Calculated properties

With LAK on r2SCAN geometries, we obtain for an O atom (bonded to 1 In, 1 Ga and 1 Zn; 2.76 Å from the defect) at an O vacancy holding two H (charge 0; as two H on metals; the missing O was bonded to 1 In, 1 Ga and 2 Zn; nearest metals Ga at 1.9 Å, Zn at 2.2 Å, In at 2.4 Å, Zn at 2.5 Å and Ga at 3.5 Å) in melt-quenched amorphous InGaZnO4 (quench rate 3 K/ps) (remark: such values missed their lab check; a learned potential made the glass) an electric quadrupole coupling constant C_Q of the O-17 nucleus of 4.97 MHz.